At the GGA-PBEsol level, Pb on the Ni site in ilmenite nickel(II) titanate (on 1 of 8 sublattice sites) (remark: not the ground state) shows a total spin moment per cell of 14 μB and a largest local magnetic moment (spin contribution) of 1.521 μB.
At the GGA-PBEsol level, Ru on the Al site in AlN (aluminum nitride) (F-43m) (with 12.5% ruthenium) shows a total spin moment per cell of 0.998 μB and a largest local magnetic moment (spin contribution) of 0.453 μB.
According to r²SCAN+rVV10, Ni substituting for Co in Pb2CoTeO6 (C2/m) (1 in 4) has a total spin moment per cell of 11 μB and a largest local magnetic moment (spin contribution) of 2.633 μB.
At the r2SCAN meta-GGA level, As on the S site (5-fold site) in OS2Y2 (P21/c) (on 1 of 16 sublattice sites) shows a total spin moment per cell of 1 μB and a largest local magnetic moment (spin contribution) of 0.471 μB.
At the r²SCAN+rVV10 level, Mn on the Zn site (site 3 of 4) in CdTe2Zn (P1) (on 1 of 8 sublattice sites) shows a total spin moment per cell of 5 μB and a largest local magnetic moment (spin contribution) of 4.508 μB.
At the B3LYP level, Cd substituting for Ag in Cs3K2AgSb2 (R-3m) (1 in 4) (remark: doubtful) shows a total spin moment per cell of 1 μB.
According to HSE12, Sr on the U site in B4UW (Cmmm) (on 1 of 4 sublattice sites) (remark: doubtful) has a total spin moment per cell of 5.662 μB.
At the r2SCAN meta-GGA level, Mn on the Sc site in C3Sc4 (I-43d) (on 1 of 16 sublattice sites) shows a total spin moment per cell of 4 μB and a largest local magnetic moment (spin contribution) of 3.103 μB.
At the BLYP level, Cl on the O site in O3SbTl (R-3) (on 1 of 18 sublattice sites) shows a total spin moment per cell of 1 μB and a largest local magnetic moment (spin contribution) of 0.281 μB.
According to HSE06 hybrid DFT, Zn on the Cu site in AgCl4Cu2 (P-42m) (on 1 of 8 sublattice sites) has a total spin moment per cell of 3 μB.
At the DFT-LDA level, a neutral vacancy on the Cd sublattice (site 3 of 3) in Cd3HgTe4 (P3m1) (cell size N_atoms = 32) (remark: doubtful: the moment doesn't fit the electron count, so bands are partly filled on this k-mesh) shows a total spin moment per cell of 0.519 μB and a largest local magnetic moment (spin contribution) of 0.113 μB.
At the GGA-PBEsol level, As on the S site in AgBaFS (P4/nmm) (on 1 of 8 sublattice sites) (remark: doubtful) shows a total spin moment per cell of 0.333 μB and a largest local magnetic moment (spin contribution) of 0.085 μB.
At the Hartree-Fock level, Al substituting for Cu in CuMoO4-III (P-1) (1 in 4) (remark: not the ground state) shows a total spin moment per cell of 2 μB and a largest local magnetic moment (spin contribution) of 0.945 μB.
According to r²SCAN+SOC, Sb on the Te site in MnTe (manganese(II) telluride) (I-4m2) (on 1 of 16 sublattice sites) (remark: doubtful) has a total spin moment per cell of 0.002 μB, a largest local magnetic moment (spin contribution) of 4.258 μB and a largest magnitude of the atomic orbital moment μL of 0.024 μB.
At the r²SCAN+D3(BJ)-ATM level, a neutral vacancy on the Bi sublattice in AlBiF6 (R-3) (cell size N_atoms = 32) shows a total spin moment per cell of 3 μB and a largest local magnetic moment (spin contribution) of 0.143 μB.
According to HSE06 hybrid DFT, Re on the Ag site in chalcopyrite silver indium diselenide (on 1 of 10 sublattice sites) (remark: doubtful: the k-mesh, or the interpolation on it, may be too coarse) has a total spin moment per cell of 0.000 μB and a largest local magnetic moment (spin contribution) of 0.000 μB.
At the vdW-DF2 level, a neutral Ba vacancy (site 2 of 2) in Ba2In2O5 (C2/c) (36-atom cell) (remark: doubtful: the moment doesn't fit the electron count, so bands are partly filled on this k-mesh) shows a total spin moment per cell of 1.866 μB and a largest local magnetic moment (spin contribution) of 0.567 μB.
According to GGA-PBEsol, a neutral vacancy on the Al sublattice in Al3BaMn (Pm-3m) (cell size N_atoms = 40) (remark: doubtful) has a total spin moment per cell of 2.565 μB and a largest local magnetic moment (spin contribution) of 1.711 μB.
At the GGA-PBEsol level, B on the N site in AgCNO (R-3) (on 1 of 12 sublattice sites) (remark: doubtful: the cell isn't fully relaxed) shows a total spin moment per cell of 2 μB and a largest local magnetic moment (spin contribution) of 0.468 μB.
According to TASK, GeNO7SiU2 (P1) (long dopant–dopant distance) has a total spin moment per cell of 6.013 μB and a largest local magnetic moment (spin contribution) of 1.670 μB.
According to PBEsol+U, Ni substituting for Li (site 1 of 2) in Li2PbF6 (R3) (1 in 8) (remark: doubtful: the moment doesn't fit the electron count, so bands are partly filled on this k-mesh) has a total spin moment per cell of 2.21 μB and a largest local magnetic moment (spin contribution) of 1.832 μB.
According to vdW-DF2, Mo on the vanadium site in kagome-staircase nickel orthovanadate (on 1 of 4 sublattice sites) has a total spin moment per cell of 11 μB and a largest local magnetic moment (spin contribution) of 1.487 μB.
According to M05, a neutral As interstitial in GaAlAs2 (Pm) (48-atom cell) has a total spin moment per cell of 1 μB and a largest local magnetic moment (spin contribution) of 0.178 μB.
At the r2SCAN meta-GGA level, Cl substituting for O in PuOF (P4/nmm) (1 in 8) shows a total spin moment per cell of 41 μB and a largest local magnetic moment (spin contribution) of 4.450 μB.
At the r2SCAN meta-GGA level, Cd on the Al site (site 6 of 8) in Al8AsSb7 (P3m1) (on 1 of 32 sublattice sites) (remark: doubtful: the moment doesn't fit the electron count, so bands are partly filled on this k-mesh) shows a total spin moment per cell of 0.555 μB and a largest local magnetic moment (spin contribution) of 0.076 μB.
At the GGA-PBEsol level, Zr on the Nb site in Cl9Cs5Nb2S4 (Immm) (on 1 of 4 sublattice sites) shows a total spin moment per cell of 1 μB and a largest local magnetic moment (spin contribution) of 0.468 μB.
At the GGA-PBEsol level, B on the C site in C2RuU2 (I4/mmm) (on 1 of 10 sublattice sites) (remark: doubtful) shows a total spin moment per cell of 0.000 μB.
At the SOGGA level, Ge on the P site in F2NP (Cmc21) (on 1 of 8 sublattice sites) shows a total spin moment per cell of 1 μB and a largest local magnetic moment (spin contribution) of 0.428 μB.
According to GGA-PBEsol, S on the Cl site in AgCl6CrRb2 (R-3) (on 1 of 18 sublattice sites) has a total spin moment per cell of 8 μB and a largest local magnetic moment (spin contribution) of 2.779 μB.
According to TASK, Na on the Mg site (site 2 of 4) in Cd4Mg4Se5Te3 (Pm) (on 1 of 8 sublattice sites) (remark: doubtful) has a total spin moment per cell of 0.112 μB and a largest local magnetic moment (spin contribution) of 0.039 μB.
According to r2SCAN meta-GGA, Pb on the Al site (site 1 of 2) in AlHLiO5P (P-1) (on 1 of 4 sublattice sites) has a total spin moment per cell of 1 μB and a largest local magnetic moment (spin contribution) of 0.232 μB.
At the GGA-PBEsol level, a neutral interstitial O atom in C4HgN4Rb2 (I41/amd) (cell size N_atoms = 44) shows a total spin moment per cell of 2 μB and a largest local magnetic moment (spin contribution) of 1.543 μB.